hexagonal SrCa2Lu6O12 (space group P-6, hexagonal); Boltzmann equation in r²SCAN; share of the lattice thermal conductivity that is tunnelling between modes at 300 K by the Boltzmann equation in r2SCAN: 22.25 %; ratio of the best direction's lattice thermal conductivity to the worst's at 300 K by the Boltzmann equation in r2SCAN: 2.79; lattice thermal conductivity in its worst direction at 300 K by the Boltzmann equation in r2SCAN: 1.39 W/(m K); mean width of the phonons, as a share of their frequency, at 300 K by the Boltzmann equation in r2SCAN: 4.73 %; mean lattice thermal conductivity in r2SCAN at 300 K: 2.21 W/(m K)